1. orthorhombic Pr$_{4}$Al$_{3}$Si$_{5}$ (Pmm2): r2SCAN meta-GGA bulk modulus B 86 GPa
2. monoclinic Ir$_{3}$PtSi$_{4}$ (Pm): r2SCAN meta-GGA theoretical band gap 0.0 eV
3. tetragonal Sr$_{2}$Ca$_{2}$Bi$_{2}$O (I4/mmm): r2SCAN meta-GGA total magnetic moment per atom 0.0 Bohr magnetons per atom
4. tetragonal HgSe (I4), non-spin-polarized: r2SCAN meta-GGA enthalpy of formation -0.2 eV atom⁻¹ [experiment: HgSe (α, F-43m): formation enthalpy -58 kJ/mol, or -0.301 eV/atom (298 K, average of high-temperature measurements, third law vapour pressure)]
5. ε-Fe$_{5}$Al$_{8}$: r2SCAN meta-GGA largest atom-resolved magnetic moment 2.39 μ_B, saturation magnetization 0.00 T, abs(P(E$_{F}$)) 0.0 %, E(lowest non-FM order) − E(FM) -31 meV per magnetic atom
6. Ti2CuN (P63/mmc): r2SCAN meta-GGA enthalpy of formation -1.0 eV atom⁻¹
7. rhombohedral Hf$_{2}$Nb$_{2}$N$_{3}$ (R-3m): r2SCAN meta-GGA total magnetic moment per atom 0.0 Bohr magnetons per atom
8. rhombohedral Ba$_{3}$P$_{14}$ (R32): r2SCAN+rVV10 total magnetic moment per atom 0.0 Bohr magnetons per atom